Calculated properties

## ecandrewsite (ZnTiO$_{3}$), mercury replacing zinc ($\mathrm{Hg_{Zn}}$), substitution level 1/8
DFT-r2SCAN results
calculated max. energy gap near E$_{F}$: 3.244 eV
calculated highest occupied to lowest unoccupied eigenvalue gap: 3.244 eV
observed: undoped ZnTiO3 (R-3): band gap = 3.1 eV

## Ga$_{7}$N$_{3}$Sb$_{3}$As (P1)
DFT-HSE06 results
mass per unit volume: 6.101 g/cm³
mean NN distance: 2.188 Å
cell length a: 6.494 Å
lattice constant b: 6.506 Å
c-axis lattice parameter: 6.540 Å
avg. distance from As to its 4 NNs: 2.475 Å